r²SCAN-D4//ωB97X-D3(BJ) run on the gas-phase dissociation WSF4 → WSF3 + F (remark: not checked against measurements) finished: bond dissociation energy D_0 = 5.61 eV
r²SCAN-D4//ωB97X-D3(BJ) run on bond scission in a free Ru(CO)₃(NH₃) molecule to form Ru(CO)₂(NH₃) and CO (remark: not checked against measurements) finished: bond dissociation energy D_0 = 1.94 eV
B2GP-PLYP-D3(BJ)//ωB97X-D3(BJ) run on gas-phase dissociation Se(tBu)Cl → Se(tBu) + Cl (remark: not checked against measurements) finished: bond dissociation energy D_0 = 2.68 eV
r²SCAN-D4//ωB97X-D3(BJ) run on splitting of a free GeHF molecule into neutral GeF and H fragments (remark: not checked against measurements) finished: bond dissociation energy D_0 = 2.76 eV
B2GP-PLYP-D3(BJ)//ωB97X-D3(BJ) run on splitting of a free TaOBr molecule into neutral TaBr and O fragments (remark: not checked against measurements; a ground state's spin is unsure; spin-contaminated) finished: bond dissociation energy D_0 = 8.18 eV
PBE0-D3(BJ)//ωB97X-D3(BJ) run on the gas-phase dissociation ReO3Cl → ReO3 + Cl (remark: not checked against measurements) finished: bond dissociation energy D_0 = 4.22 eV
r²SCAN-D4//ωB97X-D3(BJ) run on gas-phase dissociation SnMe3(NHtBu) → SnMe3 + NHtBu (remark: not checked against measurements) finished: bond dissociation energy D_0 = 2.78 eV
r²SCAN-D4//ωB97X-D3(BJ) run on splitting of a free SiCl₂I molecule into neutral SiClI and Cl fragments (remark: not checked against measurements) finished: bond dissociation energy D_0 = 3.18 eV
r²SCAN-D4//ωB97X-D3(BJ) run on gas-phase dissociation SiMe(NEt2) → Si(NEt2) + CH3 (remark: not checked against measurements) finished: bond dissociation energy D_0 = 2.81 eV
ωB97M-V//ωB97X-D3(BJ) run on gas-phase dissociation MgCp(SMe) → Mg(SMe) + Cp (remark: not checked against measurements) finished: bond dissociation energy D_0 = 3.61 eV
PBE0-D3(BJ)//ωB97X-D3(BJ) run on bond scission in a free As(SiH₃)₃ molecule to form As(SiH₃)₂ and SiH₃ (remark: not checked against measurements) finished: bond dissociation energy D_0 = 2.84 eV
r²SCAN-D4//ωB97X-D3(BJ) run on dissociation of gaseous IrS into Ir and S atoms (remark: not checked against measurements; includes a large, rough spin-orbit shift) finished: bond dissociation energy D_0 = 4.62 eV